First-principles data

Q: What does r2SCAN+rVV10 give for Cs2BaTe2 [Ibam, #72]?
A: The calculated density is 3.91 g/cm3, the formation energy ΔE_cp relative to the most competing phases is 147 meV/atom and the E_coh is 3.21 eV per atom.

Task: estimate the DFT (r2SCAN) result for ordered ZnTe0.75Se0.25 [I-42m, #121].
Answer: calculated density 5.56 g/cm3, formation energy ΔE_cp relative to the most competing phases 13 meV/atom and E_coh 2.53 eV per atom

Q: What does r2SCAN+rVV10 give for LiGeTe2 [R-3m, #166]?
A: The calculated density is 5.66 g/cm3, the formation energy ΔE_cp relative to the most competing phases is 78 meV/atom, the E_coh is 3.08 eV per atom and the density of states at the Fermi level is 0.29 per eV per atom.
When LiGeTe2 (triclinic) is measured, the density is 4.9 g/cm³ (X-ray density).

Task: estimate the DFT (r2SCAN) result for Rh7IrAl8 [P4/mmm, #123].
Answer: calculated density 8.85 g/cm3, formation energy ΔE_cp relative to the most competing phases 0 meV/atom, E_coh 5.77 eV per atom and density of states at the Fermi level 0.24 per eV per atom

Q: What does DFT (r2SCAN) give for NaLiCuOF2 [P1, #1]?
A: The calculated density is 3.94 g/cm3 and the formation energy ΔE_cp relative to the most competing phases is 56 meV/atom.

Task: estimate the DFT (r2SCAN) result for Y2NiRuHg2Zn6 [R3m, #160].
Answer: calculated density 9.42 g/cm3, E_coh 2.72 eV per atom and density of states at the Fermi level 0.05 per eV per atom

Q: What does DFT (r2SCAN) give for CsLiMgH4 [Cm, #8]?
A: The calculated density is 2.63 g/cm3, the formation energy ΔE_cp relative to the most competing phases is 35 meV/atom and the E_coh is 2.24 eV per atom.

Task: estimate the DFT (r2SCAN) result for Ca2La2O5 [C2/m, #12].
Answer: calculated density 5.10 g/cm3 and E_coh 6.33 eV per atom

Task: estimate the DFT (r2SCAN) result for FeRhAl2 [Fm-3m, #225] (NM calculation).
Answer: calculated density 7.12 g/cm3, E_coh 4.95 eV per atom and density of states at the Fermi level 0.389 per eV per atom

Q: What does DFT (r2SCAN) give for Ti4CoIr [P4/mmm, #123]?
A: The calculated density is 8.17 g/cm3, the formation energy ΔE_cp relative to the most competing phases is 85 meV/atom, the E_coh is 5.56 eV per atom and the density of states at the Fermi level is 0.74 per eV per atom.

Task: estimate the DFT (r2SCAN) result for Cu2PtRuO5 [Cmmm].
Answer: calculated density 8.07 g/cm3, E_coh 4.54 eV per atom and density of states at the Fermi level 0.333 per eV per atom

Q: What does r2SCAN+rVV10 give for Al3SbO6 [P-31m, #162]?
A: The calculated density is 4.43 g/cm3, the formation energy ΔE_cp relative to the most competing phases is 259 meV/atom and the E_coh is 5.75 eV per atom.

Q: What does DFT (r2SCAN) give for BaSrZrO4 [Pbcm, #57]?
A: The calculated density is 5.57 g/cm3, the formation energy ΔE_cp relative to the most competing phases is 33 meV/atom and the E_coh is 6.37 eV per atom.

Task: estimate the DFT (r2SCAN) result for FePd7Be8 [Pm-3m, #221].
Answer: calculated density 8.40 g/cm3, formation energy ΔE_cp relative to the most competing phases 27 meV/atom, E_coh 4.48 eV per atom and density of states at the Fermi level 0.15 per eV per atom

Task: estimate the DFT (r2SCAN) result for RbBeSb [P213].
Answer: calculated density 4.15 g/cm3, formation energy ΔE_cp relative to the most competing phases 223 meV/atom and E_coh 2.53 eV per atom

Task: estimate the r2SCAN+rVV10 result for CrHfTe [P4/nmm, #129].
Answer: calculated density 9.12 g/cm3, formation energy ΔE_cp relative to the most competing phases 433 meV/atom, E_coh 4.42 eV per atom and density of states at the Fermi level 0.25 per eV per atom